DFT results

| compound | system | theory | remark | result |
|---|---|---|---|---|
| amorphous indium titanium oxide (In:Ti = 5:1 in atomic ratio) with interstitial hydrogen | S5 (155-atom structural model) | DD-PBE0 + transition-state theory with r2SCAN prefactors | a learned potential made the glass; the activation energy is too high, to judge by measurements on In-Ga-Zn oxides | E_a(D) of the defect (q = +1, 100–400 °C) 1.28 eV; log10 of the frequency factor D_0 for diffusion in cm²/s, charge +1, 100–400 °C -0.8 |
| interstitial H in amorphous In-Hf-Zn oxide (In:Hf:Zn = 3:1:2) | 145-atom sample no. 3 | HSE06 (relaxed in HSE06) + transition-state theory with r2SCAN prefactors | a learned potential made the glass; the activation energy is too high, to judge by measurements on In-Ga-Zn oxides | E_a(D) of the defect (q = +1, 100–400 °C) 1.23 eV; log10 of the frequency factor D_0 for diffusion in cm²/s, charge +1, 100–400 °C -1.7 |
| amorphous tin zinc oxide (Sn:Zn = 1:1 in atomic ratio) with interstitial hydrogen | S5 (155-atom structural model) | HISS + transition-state theory with r2SCAN prefactors | a learned potential made the glass; the activation energy is too high, to judge by measurements on In-Ga-Zn oxides | E_a(D) of the defect (q = +1, 100–400 °C) 1.25 eV; log10 of the frequency factor D_0 for diffusion in cm²/s, charge +1, 100–400 °C -1.4 |
| amorphous indium silicon oxide (In:Si = 5:1 in atomic ratio) with interstitial hydrogen | S1 (155-atom structural model) | HISS + transition-state theory with r2SCAN prefactors | a learned potential made the glass; the activation energy is too high, to judge by measurements on In-Ga-Zn oxides | E_a(D) of the defect (q = +1, 100–400 °C) 1.25 eV; log10 of the frequency factor D_0 for diffusion in cm²/s, charge +1, 100–400 °C -0.9 |
| oxygen vacancy in amorphous In–Ga–Zn–O (In:Ga:Zn = 2:1:1) | S7 (171-atom structural model) | HISS + transition-state theory with r2SCAN prefactors | a learned potential made the glass; not checked against measurements; corrected for the glass's own relaxation | E_a(D) of the defect (q = +2, 100–400 °C) 1.54 eV; log10 of the frequency factor D_0 for diffusion in cm²/s, charge +2, 100–400 °C -0.6 |
| interstitial H in amorphous InGaZnO4 of low density (5.24 g/cm³) | 168-atom sample no. 8 | r2SCAN + transition-state theory | a learned potential made the glass; the activation energy is too high, to judge by measurements | E_a(D) of the defect (q = +1, 100–400 °C) 1.16 eV; log10 of the frequency factor D_0 for diffusion in cm²/s, charge +1, 100–400 °C -2.8 |
| amorphous indium silicon oxide (In:Si = 14:1 in atomic ratio) with interstitial hydrogen | S5 (152-atom structural model) | HSE06 (relaxed in HSE06) + transition-state theory with r2SCAN prefactors | a learned potential made the glass; the activation energy is too high, to judge by measurements on In-Ga-Zn oxides | E_a(D) of the defect (q = +1, 100–400 °C) 1.30 eV; log10 of the frequency factor D_0 for diffusion in cm²/s, charge +1, 100–400 °C -1.7 |
| hydrogen interstitial (H_i) in a-In-Si-Zn-O with In:Si:Zn = 3:1:2 | mean value over samples | r2SCAN + transition-state theory | a learned potential made the glass; the activation energy is too high, to judge by measurements on In-Ga-Zn oxides | E_a(D) of the defect (q = +1, 100–400 °C) 1.17 eV |